Calculated properties

ordered In<sub>0.125</sub>Al<sub>0.875</sub>N (Cm), Mn<sub>Al</sub> defect, ordered alloy, Wyckoff 4b, NN: 4 N, d<sub>avg</sub> = 1.90 Å, Δμ<sub>i</sub> = 0 vs. pure elements by r²SCAN with HSE06 band edges (remark: not checked against measurements) → formation energy with Fermi level in mid gap 2.92 eV, most stable charge with Fermi level in mid gap 0.00 e
Ag at the Σ5 (210)[001] symmetric tilt grain boundary in fcc Ir, 1.21 solutes per nm² of boundary by RPBE (remark: the same calculation in r2SCAN missed its lab check) → segregation energy from its most stable site in bulk Ir (negative if bound) (most stable site) -1.02 eV